First-principles data

Crystal	Space group	Case	Theory	Remark	Substitution energy [eV]
monoclinic UCo3	C2/m	Ni substitutional on Co (site 1 of 3), substituted fraction x = 1/27	r2SCAN meta-GGA	-	-0.25
Sc2GaAl3N6	P4mm	Pb substituting for Al (site 3 of 3), 1 in 12	OFR2	doubtful: it includes the strain energy of another functional's geometry	6.13
tetragonal Nb5Mo	P4/mmm	Ti substitutional on Nb (site 1 of 3), substituted fraction x = 1/20	MACE-MPA-0 (machine-learned potential)	-	0.15
orthorhombic Y2PtZn3	Pmm2	Cd substitutional on Zn (next to 2 Pt and 1 Zn), substituted fraction x = 1/24	r2SCAN meta-GGA	-	0.56